When cubic perovskite thallium manganese chloride is calculated with B3LYP, the ΔHf is -1.47 eV/atom.
We ran r2SCAN+D4 on ilmenite nickel titanium oxide [#148] and found that its ΔHf is -2.52 eV/atom. Experimentally, it has a formation enthalpy of -1202.4 kJ/mol (298 K).
We ran MS2 on monoclinic Ag2 I4 Mo1 O14 [#15] and found that its ΔHf is -0.61 eV/atom.
When delafossite CoPdO2 [R-3m] is calculated with DFT (LDA), the ΔHf is -1.13 eV/atom.